Computed values

| Crystal | Symmetry | Functional | Shear modulus [GPa] | Young's modulus [GPa] |
|---|---|---|---|---|
| triclinic Ni₈Cr₂O₁₁ | #2 | r2SCAN+U | 102 | 261 |
| Cu2CdGeO4 | P2/c | r²SCAN | 46 | 126 |
| monoclinic La₂Y₅Hf₆N₁₅ | #8 | r²SCAN | 100 | 254 |
| tetragonal Mn₄Al₅Pb | #129 | r²SCAN | 44 | 107 |
| Zn2Ge3O8 | Pmn21 | r²SCAN | 92 | 240 |
| cubic NaScTi₆N₈ | #225 | r²SCAN | 198 | 474 |
| CaHf2GeO7 | Cmcm | r²SCAN | 124 | 310 |
| Al4Ge3SiTe4 | R-3m | r2SCAN+rVV10 | 20 | 49 |
| ThMo6S8 | R-3 | r²SCAN | 59 | 150 |
| tetragonal NaSr₄SnSe₄ | #81 | r²SCAN | 23 | 58 |
| rhombohedral Ni₈Zn₃Si₁₃ | #148 | r²SCAN | 57 | 154 |
| tetragonal NiCu₂Au₅ | #123 | r²SCAN | 35 | 98 |